hydroxylated α-cristobalite SiO2(101) (single silanols, 4.9 OH/nm²), N atom (in C9H27N3Sn; bonded to 2 C and Sn) of reacted Sn(iPr)(NMe2)3 (turned into C9H27N3Sn (with H2 from the slab, on O)), coverage = 0.61/nm2
functional: HSE06 ΔSCF on r2SCAN+rVV10 geometries
remark: not checked against measurements; other products may be lower
core-level N 1s binding-energy shift (relative to N bonded to 2 C and Sn in gaseous Sn(iPr)(NMe2)3): 0.84 eV

amorphous Si3N4 surface with 4.3 NH2 and 4.3 NH groups per nm², N atom (bonded to 2 C and Zr, and to Si of the surface) of intact adsorbed Zr(NMe2)4, coverage = 0.86/nm2
functional: r2SCAN ΔSCF on r2SCAN+rVV10 geometries
remark: not checked against measurements; one small patch, and a learned potential made the glass; the surface is metastable, as it has a lower form; partly dissociated, with a bond stretched by over 18%; a bond of the surface opens
N 1s core-level shift relative to N bonded to 2 C and Zr in gas-phase Zr(NMe2)4: 0.61 eV
initial-state effect on the N 1s XPS shift from N bound to 2 C and Zr in the free Zr(NMe2)4 molecule: 1.46 eV
final-state (screening) part of the N 1s shift (relative to N bonded to 2 C and Zr in gaseous Zr(NMe2)4): -0.85 eV